Simulation summary

Within HSE06 on r2SCAN geometries, ZnO (P63mc) (wurtzite structure, under a constant hydrostatic pressure of 8 GPa, in tension along [2-1-10], other stresses relaxed, stress and strain counted from the hydrostatic state) (remark: not checked against measurements) is found to have an ideal tensile strength estimated at the r2SCAN peak strain of 12.5 GPa.